1. a-Al₂O₃ slab with 7.2 surface OH per nm², reaction C3H4F3S* + H* → CF3C2H4SH at a full inhibitor layer of CF3C2H4SH (bound by CF3C2H4SH + OH* → C3H4SF3* + H2O; 2.7 per nm²), 1.11 nm² cell: transition-state theory on optB88-vdW//r²SCAN+rVV10 (remark: r2SCAN+rVV10 missed its lab check on layers' densities and losses; one patch of a glass that a learned potential made; the slab has a lower form) Arrhenius activation energy of the forward reaction at 250 °C 0.10 eV, log10 of the forward reaction rate constant in s⁻¹, T = 250 °C 12.0, log10 of the reverse rate constant in s⁻¹ at 250 °C 13.0, −kB d ln k_des/d(1/T) of the gaseous product at 250 °C 1.08 eV, log10 of the first-order rate constant for desorption of the gaseous product in s⁻¹ at 250 °C 8.1
2. amorphous HfO2 with 6.7 OH per nm², reaction C4H10O3P* + H* → BuPO3H2 at a full inhibitor layer of butylphosphonic acid (bound by BuPO3H2 + OH* → PC4H10O3* + H2O; 3.3 per nm²), 1.19 nm² cell: transition-state theory on ωB97M-V//r²SCAN+rVV10 (remark: r2SCAN+rVV10 missed its lab check on layers' densities and losses; an unconfirmed saddle; one patch of a glass that a learned potential made; other bonds change too; with estimated vibrations) Arrhenius activation energy of the forward reaction at 250 °C 0.82 eV, log10 of the forward reaction rate constant in s⁻¹, T = 250 °C 5.9
3. amorphous SiO2 with 4.1 OH per nm², reaction C3H9OSi* + H* → C3H10OSi at a full inhibitor layer of hexamethyldisilazane (bound by SiMe3(NHSiMe3) + H* → SiC3H9* + SiC3H11N; 2.8 per nm²), 1.45 nm² cell: transition-state theory on r²SCAN+rVV10 (remark: this method missed its lab check on layers' densities and losses; a lower path may exist; an unconfirmed saddle; one patch of a glass that a learned potential made; the slab has a lower form; with estimated vibrations) Arrhenius activation energy of the forward reaction at 250 °C 1.53 eV, log10(A/s⁻¹) for the forward reaction at 250 °C 13.5, log10 of the forward reaction rate constant in s⁻¹, T = 250 °C -1.3, log10 of the reverse rate constant in s⁻¹ at 250 °C 11.4